Computed values

| Formula | Space group | Case | Method | E_surf [J m⁻²] |
|---|---|---|---|---|
| Ti2GeO6 | P-1 | (11-1) surface | r²SCAN | 0.88 |
| CaYAlHfO6(1-10) slab | P-1, no. 2 | - | r²SCAN | 1.55 |
| Hf2V3N5(103) slab | C2/m, no. 12 | - | r²SCAN | 1.63 |
| Ca2As2O7(10-1) slab | C2/c, no. 15 | - | r²SCAN | 0.65 |